First-principles data

* aqueous-phase [Mo(C₂H₅O₇P₂)(OH)(H₂O)₃]−, octahedral, quartet, ligand bound by 2 phosphoryl O, protonated at alcohol O and phosphoryl O; ligand, in any protonation state: 1-hydroxyethane-1,1-diphosphonate: ωB97M-V/SMD//B3LYP-D4 with no outer waters HOMO energy -7.963 eV, LUMO energy (may be a diffuse state) 0.604 eV, continuum solvation energy -529.2 kJ/mol, dipole moment (about the center of mass) 30.40 D
* the gas-phase protolysis MoOCl3F + HF → MoOCl2F2 + HCl: ωB97X-D3(BJ) reaction entropy at 298 K and 1 bar -4.0 J/(mol K), zero-point contribution to the reaction enthalpy -3.9 kJ/mol
* cleavage of HCN* into CN* and H* on Al/Cu-terminated η2-CuAl(001) (setting with b shortest and a longest): harmonic transition-state theory on r²SCAN+rVV10//rev-vdW-DF2 (remark: the same calculation in rev-vdW-DF2 missed its lab check on barriers) log10 of the forward rate constant in s⁻¹ (200 °C) 7.2, log10 of the forward rate constant in s⁻¹ (300 °C) 8.2, log10 of the forward rate constant in s⁻¹ (400 °C) 9.0, log10 of the backward rate constant in s⁻¹ (300 °C, per site at unit coverages) 5.0, log10 of the reaction probability per collision from the gas (300 °C) 0.0
* H loss from cyclo[CCHCHCHCH]* to the surface, giving cyclo[CCCHCHCH]* + H*, on Ir(100): harmonic transition-state theory on r²SCAN+rVV10//rev-vdW-DF2 (remark: the same calculation in rev-vdW-DF2 missed its lab check on barriers) log10 of the forward rate constant in s⁻¹ (200 °C) 8.9, log10 of the forward rate constant in s⁻¹ (300 °C) 9.7, log10 of the forward rate constant in s⁻¹ (400 °C) 10.2, log10 of the backward rate constant in s⁻¹ (300 °C, per site at unit coverages) 7.1
* fluorinated (-111)-oriented slab of monoclinic HfO₂ with 18.3 × 10¹⁴ fluorine atoms per cm², ligand transfer F* + SiFCl3 → Cl* + SiF2Cl2, which hands Cl to a top Hf atom (originally bonded to 5 F and 3 O), 1.31 nm² supercell: rev-vdW-DF2//r²SCAN+rVV10 (remark: not checked against measurements; the starting site has a lower form; the surface is metastable, as it has a lower form) adsorption energy before reaction (negative if bound) -0.38 eV, reaction energy (from the separated reactants to the adsorbed products, before desorption) 0.11 eV, reaction energy (from the separated reactants to the separated products, in the surface's lowest form found) -0.08 eV
* gas-phase electron-impact process SbCl₃·py + e⁻ → SbCl₂·py + Cl⁺ + 2 e⁻, py: pyridine: PBE0-D3(BJ)//ωB97X-D3(BJ) (remark: not checked against measurements) thermochemical threshold energy at 0 K 16.42 eV
* otherwise H-covered Ge(110), reaction Si2Cl6(g) → Si2Cl5* + Cl* (dissociative adsorption) at two bonded surface atoms (bare Ge and bare Ge), 1.36 nm² cell: transition-state theory on RPBE//r²SCAN+rVV10 (remark: r2SCAN+rVV10 missed its lab check on barriers) log10 of the rate of crossing the barrier in s⁻¹ (from the gas at 1 Torr, per free site, 300 °C) -9.8, log10 of the rate of crossing the barrier in s⁻¹ (from the gas at 1 Torr, per free site, 400 °C) -8.3, log10 of the rate of crossing the barrier in s⁻¹ (from the gas at 1 Torr, per free site, 500 °C) -7.2
* rutile (TiO₂), Mo replacing Ti, total spin moment of 0 μB in the +2 charge state and 1 μB in the +1 charge state: HISS (remark: depends on the cell's size; the host also self-traps holes; such barriers missed their lab check, and real ones can be far lower) classical capture barrier from the configuration-coordinate curves (hole capture at charge +1) 0.52 eV, Marcus capture barrier (hole capture at charge +1) 0.32 eV
* alpha-Al₂O₃ in R-3c, pair made of Ga replacing Al and Ga replacing Al, charge -1, spin 1/2, about C1 symmetry, nucleus: O with 3 Al at 1.81 to 1.92 Å and 1 Ga at 1.98 Å, 1.98 Å from the atom with the most spin: HSE06 hybrid DFT (remark: this charge is never the stable one) principal ¹⁷O hyperfine value (smallest in size) -145 MHz, principal ¹⁷O hyperfine value (middle in size) -145 MHz, principal ¹⁷O hyperfine value (largest in size) -190 MHz, core-polarization part of the isotropic ¹⁷O hyperfine coupling 9.76 MHz
* Al(CH₃)₂ adsorbed on (111)-oriented, Al/Sc-terminated Al₃Sc after prior adsorption of 8.6 Cl atoms per nm², supercell area of 1.16 nm²: rev-vdW-DF2 (remark: the layer rearranges into a higher form than its reference, and a lower one may exist) net Bader charge on the adsorbate 0.86 e, work function change on adsorption -0.14 eV, highest harmonic wavenumber of the adsorbate 3012 cm-1
* polar orthorhombic (space group No. 29) Hf₀.₅Zr₀.₅O₂ co-substituted with Al (3.12% of cation sites) and Gd (3.12% of cation sites) plus compensating O-site vacancies (1.56% of O sites), no applied stress, one SQS realization with cell contents Hf₁₅Zr₁₅AlGdO₆₃: HSE06 hybrid DFT mean static permittivity (at fixed strain) 23.2, static permittivity along the long axis a (at fixed strain) 19.2, static permittivity along b (at fixed strain) 24.8, static permittivity along the polar axis c (at fixed strain) 25.6
* amorphous indium-gallium oxide (1:5 In:Ga), O atom (neighbours Ga at 1.82 Å (which has 4 O), Ga at 1.90 Å (4 O), In at 2.14 Å (5 O)), quenched structure 8, no defects, broadening of 1 eV, energy axis shifted so the ZnO peak matches experiment: LAK with a full core hole on r²SCAN geometries (remark: such values missed their lab check; a learned potential made the glass) onset of the O K-edge absorption (where the cross-section reaches 0.25 Mb) 532.33 eV, centroid of the O K-edge absorption (over 528 to 548 eV) 538.75 eV, peak energy of the O K-edge absorption (1st of 4 peaks) 534.4 eV, peak energy of the O K-edge absorption (2nd of 4 peaks) 538.0 eV, peak energy of the O K-edge absorption (3rd of 4 peaks) 541.4 eV, peak energy of the O K-edge absorption (4th of 4 peaks) 547.1 eV
* Ca-substituted ZnO in the zinc blende structure, with a Ca cation site fraction of 16.7%, no applied stress, one SQS realization with cell contents Zn₄₀Ca₈O₄₈: HSE06 on r²SCAN+rVV10 geometries (remark: this method missed its lab check) theoretical band gap (counting any defect levels) 2.88 eV
* product complex of the gas-phase protolysis WH2Cp2 + PH3 → WH2(PH2)Cp + CpH, S = 0: r²SCAN-D4//ωB97X-D3(BJ) (remark: not checked against measurements) enthalpy at 298 K relative to the separated reactants 33.2 kJ/mol
* gaseous Rh(C2H4), name: (ethylene)rhodium: G0W0@ωB97X-D3(BJ)//ωB97X-D3(BJ) (remark: not checked against measurements) binding energy of occupied level 7 (counted from the highest, with levels of like energy grouped) 8.3 eV, binding energy of occupied level 8 (counted from the highest, with levels of like energy grouped) 8.7 eV, binding energy of occupied level 9 (counted from the highest, with levels of like energy grouped) 10.4 eV, binding energy of occupied level 10 (counted from the highest, with levels of like energy grouped) 10.6 eV, binding energy of occupied level 11 (counted from the highest, with levels of like energy grouped) 12.5 eV, binding energy of occupied level 12 (counted from the highest, with levels of like energy grouped) 14.3 eV
* bare Ru(0001) surface, C atom (bonded to H and 2 C, and to 3 Ru of the surface) of intact adsorbed HfCp2Me2, surface concentration Γ = 0.99 nm⁻²: RPBE ΔSCF on r²SCAN+rVV10 geometries (remark: not checked against measurements; partly dissociated, with a bond stretched by over 18%) core-level C 1s binding-energy shift (relative to C bonded to H, 2 C and Hf in gaseous HfCp2Me2, after adding the adsorbate-free surface's work function) -0.30 eV
* clean GaAs(110) surface after addition of 1.5 Cl/nm², recoil ejection of AsCl from the surface, AsCl launched as a whole with 6.19 eV along the outward normal, its As having 3 bonds to surface Ga and lying 1.99 Å below the outermost atom, 1.35 nm² surface cell, T = 0 K, single trajectory: r²SCAN molecular dynamics force pulling the AsCl back (at 201.25 fs) 0.53 eV/Å, force pulling the AsCl back (at 277.16 fs) 0.08 eV/Å
* amorphous gallium-zinc oxide (5:1 Ga:Zn), O atom (bonded to 3 Ga and 1 Zn; 3.72 Å from the defect) at an O vacancy (charge +2; the missing O was bonded to 3 Ga; nearest metals Ga at 1.7 Å, Ga at 2.4 Å, Ga at 2.7 Å, Ga at 2.9 Å and Ga at 3.2 Å): r2SCAN meta-GGA (remark: such values missed their lab check; a learned potential made the glass) quadrupole coupling C_Q of ¹⁷O 2.72 MHz, field-gradient asymmetry η 0.47
* α-TeO₂ in P4₁2₁2, Li replacing Te: r²SCAN with HSE06 band edges (remark: the host's gap may be too narrow; the carriers probably lie mostly on the host's atoms) transition level above valence band (-1/-3) 1.47 eV, transition level below conduction band (-1/-3) 2.69 eV
* bilayer of a-Al₂O₃ on top of a-InGaZnO₄, Al atom (bonded to 4 O at 1.77 to 1.85 Å and 1 Cl at 2.36 Å; bonded to the added Cl; 0.3 Å into the amorphous InGaZnO4 from the interface) at an O vacancy with added 2 Cl (charge 0; 0.4 Å into the amorphous InGaZnO4 from the interface) in a stack: HSE06 hybrid DFT (remark: one small model of the interface; includes a wider rearrangement of the stack) intrinsic-atomic-orbital (IAO) charge of Al (ground state) 1.18 e
* cubic rocksalt (B1) AlN with beryllium and tin substituting 16.7% and 16.7% of the cations, respectively, no applied stress, one SQS realization with cell contents Al₃₂Be₈Sn₈N₄₈: DFT-LDA (remark: the same calculation in r2SCAN+rVV10 missed its lab check) energy relative to the wurtzite phase 345.2 meV per formula unit
* amorphous indium gallium zinc oxide with an atomic ratio of In:Ga:Zn = 2:1:3, O atom (bonded to 1 In, 1 Ga and 2 Zn; to 1 In, 1 Ga and 1 Zn without the defect; 2.58 Å from the defect) at interstitial H (charge -1; as a hydroxyl; nearest metals Zn at 2.4 Å, Ga at 2.5 Å, Ga at 2.5 Å, Ga at 2.6 Å and Zn at 3.3 Å): r2SCAN meta-GGA (remark: such values missed their lab check; a learned potential made the glass; metals trap two of the electrons, and in HSE06 such forms are almost never as stable as charge +1; includes a lasting rearrangement of the glass) quadrupole coupling C_Q of ¹⁷O 4.61 MHz, field-gradient asymmetry η 0.21
* surface reaction AlH(CH₃)₂(ads) → Al(CH₃)₂(ads) + H(ads) on RhAl(110) (Al/Rh termination, Al precoverage 15.8 nm⁻²), supercell area of 1.01 nm²: harmonic transition-state theory on r²SCAN+rVV10//rev-vdW-DF2 (remark: the same calculation in rev-vdW-DF2 missed its lab check on clean surfaces' barriers; the surface itself rearranges) log10 of the forward rate constant in s⁻¹ (200 °C) 9.7, log10 of the forward rate constant in s⁻¹ (300 °C) 10.3, log10 of the forward rate constant in s⁻¹ (400 °C) 10.8, log10 of the backward rate constant in s⁻¹ (300 °C, per site at unit coverages) 12.7, log10 of the reaction probability per collision from the gas (300 °C) 0.0
* zinc-blende CdTe in F-43m, pair made of As replacing Te and As replacing Te, in the q = +2 charge state: r2SCAN meta-GGA (remark: such values missed their lab check, which had only other elements) initial-state Te 3d binding-energy shift from the perfect crystal (one atom 5.7 Å from the defect's centre) 0.38 eV, initial-state Te 3d binding-energy shift from the perfect crystal (one atom 5.8 Å from the defect's centre, the lower in value of 2 sorts there) 0.33 eV, initial-state Te 3d binding-energy shift from the perfect crystal (one atom 5.8 Å from the defect's centre, the higher in value of 2 sorts there) 0.52 eV, initial-state Cd 3d binding-energy shift from the perfect crystal (one atom 5.9 Å from the defect's centre) 0.81 eV, initial-state Te 3d binding-energy shift from the perfect crystal (one atom 6.4 Å from the defect's centre) 0.54 eV
* Al4Ca in I4/mmm, interstitial O next to a vacancy of Al, vacancy on the 4d Al site: GGA-PBEsol (remark: not checked against measurements) formation energy relative to that of O's most stable site (extreme Al-rich limit, where a native defect costs no energy) 0.25 eV, formation energy relative to that of O's most stable site (extreme Ca-rich limit, where a native defect costs no energy) 0.00 eV, formation energy relative to that of O's most stable site (chemical potentials midway between their two extremes) 0.00 eV
* Co in P6₃/mmc, stretched along [10-11], otherwise unconstrained: GGA-PBEsol stiffness of the softest long-wavelength acoustic wave (at 7.5% tensile strain) 11.8 GPa
* amorphous In-Ga-Zn oxide (In:Ga:Zn = 1:4:1), O atom (neighbours Ga at 1.86 Å (which has 5 O), Ga at 1.88 Å (5 O), Ga at 1.91 Å (5 O)), defect-free, quenched sample 7, 1 eV broadening, energy scale calibrated to ZnO's measured peak: LAK with a full core hole on r²SCAN geometries (remark: not checked against measurements; a learned potential made the glass) peak cross-section of the O K-edge absorption (1st of 2 peaks) 1.18 Mb, peak cross-section of the O K-edge absorption (2nd of 2 peaks) 0.60 Mb
* Hf₀.₅Zr₀.₅O₂ (polar orthorhombic, No. 29) doped with Y and Mo on 12.5% and 6.25% of the cation sites respectively, stress-free, one SQS (Hf₁₃Zr₁₃Y₄Mo₂O₆₄), homogeneous switching, polar layers become spacers and spacers become polar: HSE06 on r²SCAN+rVV10 geometries (remark: not checked against measurements) switching barrier 18.9 meV per formula unit
* Sn_6 on H-terminated Si(100)-(2×1), one H per dimer atom, minimum-energy configuration found, non-reacted with the surface: rev-vdW-DF2 (remark: the same calculation in r2SCAN+rVV10 missed its lab check; the program warned about an electronic state) binding energy per atom against free atoms (positive if bound) 2.75 eV
* sodium adatom on palladium (111): GGA-PBEsol distance to the nearest Pd atom (at the easiest hop's saddle) 2.80 Å, height above the clean surface's outermost atom (at the easiest hop's saddle) 2.40 Å, Bader charge (at the easiest hop's saddle) 0.84 e, magnitude of its Hirshfeld spin moment (at the easiest hop's saddle) 0.00 μB
* substitutional Nb atom in the top layer of Cu(100): BEEF-vdW on rescaled rev-vdW-DF2 geometries (remark: the same calculation in rev-vdW-DF2 missed its lab check on pure metals) substitution energy (Nb taken from solid Nb, Cu returned to solid Cu) 1.98 eV, segregation energy (from the like site 5.4 Å deep, negative if this site is favored) 0.83 eV
* vacant O site with NH introduced, located close to where amorphous SiO₂ meets amorphous InGaZnO₄ in model 2, a-InGaZnO₄ side of interface 2, d = 1.3 Å: HISS (remark: one site in one model; the passivant doesn't stay bonded at the defect; the defect moves or rebonds away from this site; includes a wider rearrangement of the stack; an unsure charge correction; the same calculation in HSE06 missed its lab check) transition level above valence band of amorphous InGaZnO4 (+6/+5) 1.80 eV